{"compound": "a Si dangling bond (backed by three O) with added S near the interface of SiO2 on the polar faces of 4H-SiC", "system": "4.6 Å into the amorphous SiO2 from interface 1, the Si face, (0001), of 4H-SiC against SiO2", "method": "HSE06", "remark": "one site in one model; shallow levels aren't counted; a lower structure may be missing", "most stable defect charge state at the valence-band edge of 4H-SiC [e]": 0.00, "stable charge state for EF at the 4H-SiC conduction band minimum [e]": -1}